First-principles data

With r²SCAN+rVV10, we obtain for the etch step (*O)3Si(OH) + HCl(g) → (*O)2SiCl(OH) + *OH (HCl breaking the Si-O back bond) on SiO2 (amorphous, free surface OH: 1.4 nm⁻²) (initial coordination shell of the reacting Si: 4 O at 1.62, 1.63, 1.65 and 1.66 Å, scissile bond 1.66 Å, supercell area 1.45 nm²) (remark: not checked against measurements; one patch of a glass that a learned potential made; one site of one small amorphous model; the surface is metastable, as it has a lower form) a pre-reaction adsorption energy (negative = favorable) of -0.39 eV and a ΔE_rxn from isolated reactants to product of -1.45 eV.
Calculations on the etch step *AlCl2 + HCl(g) → *AlCl2-Cl + H (on 1 Cl) (HCl splitting its H-Cl bond; once the site has reacted with 2 HCl) on bare α-Al2O3(1-102) (1.22 nm² cell) with rev-vdW-DF2//r²SCAN+rVV10 (remark: not checked against measurements) yield a pre-reaction adsorption energy (negative = favorable) of -0.65 eV.
Calculations on the etch step CF3I(g) → CF3 (on 2 Mg and 1 O) + I (on 2 Mg), with the surface's Mg-O parted (CF3I breaking its C-I bond) on clean MgO(100) (simulation cell of 1.41 nm²) with HSE06-D3(BJ)//r²SCAN+rVV10 (remark: not checked against measurements) yield a pre-reaction adsorption energy (negative = favorable) of -0.55 eV and a ΔE_rxn from isolated reactants to product of -1.86 eV.
With r²SCAN+rVV10, we obtain for the reaction SiH2I2(g) → SiH2I* + I* (dissociative adsorption; SiH2I goes to the Ge rest atom and I to the Ge adatom) at an adatom and the nearest rest atom (bare Ge and bare Ge) on clean adatom-covered Ge(111)-(2×2) surface (A = 1.66 nm² per surface cell) (remark: not checked against measurements) an adsorption energy prior to reaction, negative for binding of -0.55 eV and an energy of reaction, from isolated reactants to product of -1.61 eV.
Calculations on the etch step CF4(g) → CF3 (on 1 Au) + F (on 3 Au) (CF4 breaking its C-F bond) on Au (111) surface, no adsorbates (surface area of 1.16 nm² per cell) with RPBE//r²SCAN+rVV10 (remark: not checked against measurements) yield a pre-reaction adsorption energy, negative for a bound state of 0.17 eV and a reaction energy referenced to the separated reactants of 2.15 eV.
Calculations on the reaction C2H2(g) → C2H2* (addition to dangling bonds; one C atom bonds to each site) at the two atoms of one dimer (bare C and bare C) on diamond(001)-2×1 with the rest of the surface covered by H (A = 1.01 nm² per surface cell) with RPBE//r²SCAN+rVV10 (remark: not checked against measurements) yield an adsorption energy prior to reaction, negative for binding of 0.01 eV and an energy of reaction, from isolated reactants to product of -2.89 eV.
With r²SCAN+rVV10, we obtain for the reaction AsH3(g) → AsH2* + H* (dissociative adsorption; AsH2 goes to the Si atom and H to the Ge atom) at the two atoms of one dimer (bare Si and bare Ge) on clean Si0.5Ge0.5(001)-(2×1) strained to Si (−2.0%) (A = 2.36 nm² per surface cell) (remark: not checked against measurements; one random arrangement of the alloy) an adsorption energy prior to reaction, negative for binding of -0.98 eV and an energy of reaction, from isolated reactants to product of -1.99 eV.
Calculations on the reaction Si2H6(g) → SiH3* + SiH3* (dissociative adsorption; SiH3 goes to the In atom and SiH3 to the P atom) at two top atoms that face each other across a trough (bare In and bare P) on pristine InP(110) (in-plane supercell area of 1.47 nm²) with rev-vdW-DF2//r²SCAN+rVV10 (remark: not checked against measurements) yield an adsorption energy prior to reaction (negative values indicate binding) of -0.58 eV and a reaction energy ΔEr with respect to the isolated reactants of -0.58 eV.